{"compound": "ZnEt2 adsorbed on GaN(0001), with three Cl for every four top Ga atoms", "system": "adsorbed as the whole molecule, 0.95 per square nanometre", "method": "r2SCAN+rVV10", "remark": "the slab has an unscreened polarization field", "closest-contact distance between adsorbate Zn and surface Cl atoms not bonded to each other [Å]": 3.25}